| crystal | space group | functional | result |
|---|---|---|---|
| hexagonal MgRh$_{6}$Si$_{4}$ | P$\bar{6}$m2, No. 187 | DFT (r2SCAN) | absorptive part ε$_{2}$ of the interband dielectric function averaged from 800 to 2500 nm 27 |
| rhombohedral CeAc$_{3}$O$_{6}$ | R$\bar{3}$, No. 148 | r²SCAN+U | Ac 5f orbital occupancy per atom 0.4; VBM-referenced center of mass of the occupied Ac 5f partial DOS -4.05 eV; O 2p orbital occupancy per atom 4.7; VBM-referenced center of mass of the occupied O 2p partial DOS -4.18 eV |
| monoclinic RbPu$_{3}$F$_{10}$ | C2/m, No. 12 | r²SCAN+U | avg. Bader vol. (Rb) 25.6 Å3; avg. Bader vol. (Pu) 17.6 Å3; avg. Bader vol. (F) 14.4 Å3 |
| CmIrO4 | P21/c | DFT (r2SCAN) | atomic volume 12.7 Å^3/atom |
| monoclinic Y$_{6}$RhSe$_{5}$ | C2/m, No. 12 | DFT (r2SCAN) | net spin moment 0.05 Bohr magnetons per atom |
| Sr3LaSi8 | P-4m2 | DFT (r2SCAN) | absorption cross section per unit volume of a small sphere in water from 400 to 700 nm 20 μm²/μm³; absorption cross section per unit volume of a small sphere in water from 700 to 1350 nm 5.8 μm²/μm³ |
| monoclinic CdZn$_{2}$Se$_{3}$ | Cc, No. 9 | r²SCAN+rVV10 | C11 101 GPa; C12 47.8 GPa; C13 39.9 GPa; C22 102 GPa; C23 40.5 GPa; C33 105 GPa |
| C7H6AgF3N2O2 | P-1 | r²SCAN+rVV10 | Bader partial charge averaged over Ag sites 0.63 e; Bader partial charge averaged over C sites 0.74 e; Bader partial charge averaged over O sites -1.25 e; Bader partial charge averaged over N sites -1.26 e; Bader partial charge averaged over H sites 0.22 e; Bader partial charge averaged over F sites -0.68 e |
| monoclinic Pb$_{2}$MnReO$_{6}$ | C2/m, No. 12 | r²SCAN+U | Bader partial charge averaged over Pb sites 1.45 e; Bader partial charge averaged over Mn sites 1.58 e; Bader partial charge averaged over Re sites 2.80 e; Bader partial charge averaged over O sites -1.21 e |
| monoclinic SnRuTe | P2$_{1}$/c, No. 14 | r²SCAN shifted to the HSE06 gap | n(589 nm) at 10° from the a axis 4.23; RI at 589 nm (close to the ab-plane normal) 4.66; index of refraction along b at a wavelength of 589 nm 4.90 |
| tetragonal iron(II) niobate | P4$_{2}$/mnm, No. 136 | r²SCAN+U | convex hull distance ΔE$_{hull}$ 24 meV/atom; mass density 5.36 g cm⁻³ |
| hexagonal YAgSi | P$\bar{6}$2m, No. 189 | DFT (r2SCAN) | modulus of elasticity in shear 59.7 GPa; Young modulus 148 GPa; Poisson's ratio σ 0.24; mass density 6.23 g cm⁻³; K 94.2 GPa; universal elastic anisotropy index 0.12 |
| orthorhombic Ba$_{2}$Pd$_{2}$Sn | Immm, No. 71 | DFT (r2SCAN) | atomic volume 28.1 Å^3/atom |
| tetragonal Ba$_{2}$RuRhSi$_{2}$ | P$\bar{4}$m2, No. 115 | r²SCAN+rVV10 | modulus of elasticity in shear 20.5 GPa; Young modulus 50.8 GPa; Poisson's ratio σ 0.24; mass density 5.32 g cm⁻³; K 23.4 GPa; universal elastic anisotropy index 6.6 |
| orthorhombic SrLaO$_{2}$I | Cmcm, No. 63 | hybrid DFT (HSE06) | calculated minimum vertical gap between the valence and conduction bands 4.59 eV; calculated band gap with SOC 4.40 eV; calculated spin-orbit-corrected direct band-gap energy 4.43 eV |
| tetragonal C$_{20}$H$_{36}$BrCuN$_{4}$ | I$\bar{4}$m2, No. 119 | r²SCAN+rVV10 | shortest H–C bond length 1.09 Å; shortest N–C bond length 1.16 Å; shortest Cu–C bond length 1.91 Å; shortest H–Br bond length 2.82 Å |